Compound	System	Theory	Remark	Result
amorphous Ga-Zn mixed oxide with a molar Ga-to-Zn ratio of 1:5	O atom (bonded to 4 Zn; 2.58 Å from the defect) at an O vacancy (charge +2; the missing O was bonded to 1 Ga and 3 Zn; nearest metals Zn at 2.2 Å, Zn at 2.4 Å, Zn at 2.8 Å, Ga at 2.9 Å and Ga at 3.1 Å)	DFT (r2SCAN)	such values missed their lab check; a learned potential made the glass; includes a lasting rearrangement of the glass	C_Q(¹⁷O) -2.65 MHz; quadrupolar asymmetry 0.44
amorphous In-Ga oxide (In:Ga = 3:1)	O atom (bonded to 3 In and 1 Ga at 1.82 to 2.35 Å), defect-free, quenched sample 5	HSE06 on r²SCAN geometries	such values missed their lab check; a learned potential made the glass	C_Q(¹⁷O) -3.04 MHz
amorphous In-Zn mixed oxide with a molar In-to-Zn ratio of 1:3	O atom (bonded to 2 In and 2 Zn at 2.10 to 2.20 Å), melt-quench model no. 5, without defects	DFT (r2SCAN)	such values missed their lab check; a learned potential made the glass	C_Q(¹⁷O) 3.28 MHz; quadrupolar asymmetry 0.71
amorphous In-Ga mixed oxide with a molar In-to-Ga ratio of 1:1	O atom (bonded to 4 In; 3.09 Å from the defect) at an O vacancy holding two H (charge 0; as two H on metals; the missing O was bonded to 2 In and 1 Ga; nearest metals Ga at 1.7 Å, In at 2.2 Å, In at 2.2 Å, In at 3.6 Å and Ga at 3.7 Å)	HSE06 on r²SCAN geometries	such values missed their lab check; a learned potential made the glass	C_Q(¹⁷O) -2.18 MHz
amorphous In-Zn mixed oxide with a molar In-to-Zn ratio of 1:1	O atom (bonded to 1 In and 2 Zn; to 2 In and 2 Zn without the defect; 2.67 Å from the defect) at an O vacancy holding two H (charge 0; as two H on metals; the missing O was bonded to 3 In and 1 Zn; nearest metals Zn at 1.9 Å, In at 2.1 Å, In at 2.2 Å, In at 2.8 Å and In at 3.0 Å)	HSE06 on r²SCAN geometries	such values missed their lab check; a learned potential made the glass	C_Q(¹⁷O) 5.37 MHz
amorphous In-Ga-Zn-O (In:Ga:Zn = 3:2:1)	O atom (bonded to 2 In and 1 Ga; 3.66 Å from the defect) at an O vacancy (charge +2; the missing O was bonded to 2 In, 1 Ga and 1 Zn; nearest metals Ga at 2.0 Å, In at 2.1 Å, Zn at 2.2 Å, In at 2.2 Å and In at 3.4 Å)	LAK on r²SCAN geometries	such values missed their lab check; a learned potential made the glass	C_Q(¹⁷O) 4.86 MHz
amorphous Ga-Zn mixed oxide with a molar Ga-to-Zn ratio of 2:1	O atom (bonded to 2 Ga and 1 Zn at 1.82 to 2.12 Å), melt-quench model no. 5, without defects	HSE06 on r²SCAN geometries	such values missed their lab check; a learned potential made the glass; the sign means little, as η is near 1	C_Q(¹⁷O) 4.90 MHz
amorphous In-Ga mixed oxide with a molar In-to-Ga ratio of 1:2	O atom (bonded to 3 Ga; 2.88 Å from the defect) at an O vacancy with one H 4.3 Å away (charge +1; as H on metal; the missing O was bonded to 1 In and 2 Ga; the metals nearest to the vacant site are Ga at 1.9 Å, In at 2.0 Å, Ga at 2.3 Å, In at 2.9 Å and Ga at 3.5 Å)	DFT (r2SCAN)	such values missed their lab check; a learned potential made the glass	C_Q(¹⁷O) 4.86 MHz; quadrupolar asymmetry 0.29